Computed values

cubic perovskite PbSnO3 in Pm-3m / DFT (PBE) / formation energy per atom -1.24 eV atom⁻¹
KSbS₂ in #15 / BLYP / harmonic mean of the directional hole effective masses 0.953 mₑ
L12 Cu₃Au / PET-MAD-S 1.6 (machine-learned potential) / VRH shear modulus G 48.96 GPa / Hill Young's modulus EH 130.7 GPa / second-order elastic constant C11 170.5 GPa / second-order elastic constant C12 111.8 GPa / second-order elastic constant C44 69.01 GPa / ν_VRH 0.334 [experiment: C11 = 190.7 GPa (fcc, single crystal, ordered), C12 = 138.3 GPa (single crystal), C44 = 66.3 GPa (single crystal); Cu3Au (fcc, Fm-3m): Young's modulus = 114.74 GPa (polycrystal)]
TlSbS₃ in #62 / DFT (PBE) / volume per atom 25.8 Å3/atom
Ti₂LaKO₆ in #121, biaxially strained by +0.8% in the (001) plane / PET-OMat-S (machine-learned potential) / volume per atom 12.3 Å3/atom
GaInSc₂Se₆ in #146, biaxially strained by +2% in the (0001) plane / DFT (PBE) / computed bandgap energy 0.23 eV
GeSi3O8 in P2/m, +1% biaxial strain in the (001) plane / DFT (PBEsol) / largest Ge–ligand distance in the first coordination shell 1.928 Å / perpendicular strain ε⊥ along the (001) normal -0.943 %
Li4Cd2SiGeO8 in Pm / DFT (PBEsol) / volume per atom 11.3 Å3/atom
LiAgP2S6 in C2, -1.5% biaxial strain in the (010) plane, other dimensions held / DFT (PBEsol) / E(ε) − E(0) 2.204 meV per atom / average in-plane stress (tensile positive) -1.014 GPa
WMoSe4, sheet, -2% biaxial strain in its plane / HSE06 hybrid DFT / VBM depth below vacuum 5.55 eV
Cs2RbInF6 in Fm-3m / PBE0 / computed bandgap energy 8.34 eV
Ni₃Fe₅ in #21, biaxially strained by +1% in the (001) plane / DFT (PBEsol) / total magnetic moment per atom 1.82 μ_B/atom [experiment: unstrained Fe0.625Ni0.375 (alloy): saturation moment per atom = 1.914 μB (2 K, mean moment, mainly fcc)]